Calculated properties

Within r²SCAN+rVV10, a neutral Sr-on-Mn antisite defect in Sr₂MnSi₂O₇ (P4̄2₁m) (48-site supercell) is found to have a net spin magnetisation per cell of 15 μB and a largest atomic spin magnetic moment of 4.185 μB.
Cd at the Al position in ScAgCuAl (F4̄3m) (substituted fraction x = 1/8) was studied in r2SCAN, where its a-axis lattice constant equals 6.400 Å, its average of the 8 shortest interatomic distances from the doping site equals 2.846 Å and its change in average atomic volume equals 0.973 %.
orthorhombic ZnSiN2 (Pna21) was studied in DSH, where its calculated width of the largest electronic gap close to EF equals 5.511 eV and its calculated gap between the highest occupied and lowest unoccupied levels equals 5.511 eV.
Within r2SCAN, the (010) face of TlAuI₆ (C2/m) (11.2-Å-thick slab) is found to have an E_surf of 0.08 J m-2.
Within HSE06, CaSnSeS (I-4m2) is found to have a cell volume per atom of 25.4 Å^3/atom.
AgNi2GaF8 (Cmmm) was studied in HSE06, where its calculated width of the largest electronic gap close to EF equals 3.325 eV, its calculated gap between the highest occupied and lowest unoccupied levels equals 3.325 eV and its largest atomic spin magnetic moment equals 1.811 μB.
The (100) surface of TiAgAl2 (I-4m2) (9.7 Å film) was studied in HSE06 (remark: doubtful: it includes the strain energy of another functional's geometry), where its E_surf equals 1.68 J m-2.
Within HSE06, the (100) face of Cs₂SnBrI₃ (Immm) (5.8-Å-thick slab) is found to have a calculated band gap Eg of 2.27 eV.
Within LDA, a neutral Li-on-Rh antisite defect in Heusler LiRhGa₂ (64-atom cell, μi = μi(pure element)) (remark: doubtful: it includes the strain energy of another functional's geometry) is found to have a formation enthalpy of 1.28 eV.
A neutral B interstitial defect in Zr₃IrN (Cmcm) (30-atom cell, μi = μi(pure element)) was studied in r²SCAN+SOC, where its formation enthalpy equals 0.16 eV.
Within BEEF-vdW, Br at the S position in Cs₂TaSI₅ (I4mm) (substituted fraction x = 1/4) is found to have a net spin magnetisation per cell of 0.906 μB and a largest atomic spin magnetic moment of 0.611 μB.
Within SCAN, a neutral B vacancy in AlB2-type HfB2 (P6/mmm) (24-atom cell) is found to have an electronic density of states near the Fermi level (within about 0.4 eV) of 0.230 states/eV per atom.
Within PBEsol+U, the (001) face of Na₄UO₅ (I4/m) (4.6-Å-thick slab) (remark: doubtful: it includes the strain energy of another functional's geometry) is found to have an E_surf of 0.55 J m-2.
The (112̄0) face of HfCu₂ (P6/mmm) (6.3-Å-thick slab) was studied in r²SCAN+rVV10, where its work function Φ equals 4.36 eV.
Within MACE-MPA-0 (machine-learned potential), Ta₃Pd (Pm3̄n) is found to have a Poisson's ratio νH in the Hill approximation of 0.347, an aggregate compressional wave velocity VP of 4.425 km s⁻¹, a S-wave velocity of the polycrystalline material of 2.141 km s⁻¹ and a Debye temperature ΘD from the average sound velocity of 278.4 K.
Within r2SCAN, a (110) film of MnFe₂PdNi₂ (~7 Å thick, indexed on the ordered crystal's axes, outermost Mn replaced by Co) is found to have a work function Φ of 4.55 eV.
The (112̄0) face of CaZrP₂ (R3m) (3.8-Å-thick slab) was studied in HSE06, where its calculated minimum direct energy gap equals 1.312 eV.
Within PBEsol, TaW5Mo2 (Pbam) is found to have an electronic density of states near the Fermi level (within about 0.4 eV) of 0.463 states/eV per atom.
A neutral Si-site vacancy in SrZn₂GeSi (I4mm) (25-site supercell) was studied in optB88-vdW, where its electronic density of states near the Fermi level (within about 0.4 eV) equals 0.242 states/eV per atom.
Within DD-RSH-CAM, a neutral Zr-on-Hf antisite defect (site 3 of 4) in Hf₄ZrSSe₉ (P3m1) (45-site supercell) is found to have a calculated width of the largest electronic gap close to EF of 1.111 eV and a calculated gap between the highest occupied and lowest unoccupied levels of 1.111 eV.
Within r2SCAN, the (110) face of Hf₂NbCN₂ (I4mm) (11.2-Å-thick slab) is found to have an E_surf of 1.60 J m-2.
Within r2SCAN, P at the As position in Sr₅As₃H (P6₃/mcm) (substituted fraction x = 1/12) is found to have a ΔE_sub of 0.24 eV.
Zn at the Ga position (site 2 of 5) in Ga₅Al₂Sb₇ (Cm) (substituted fraction x = 1/15) was studied in HSE06, where its calculated width of the largest electronic gap close to EF equals 0.781 eV and its calculated gap between the highest occupied and lowest unoccupied levels equals 0.000 eV.
RuCrO4 (Cmmm) was studied in r2SCAN, where its largest atomic spin magnetic moment equals 2.049 μB.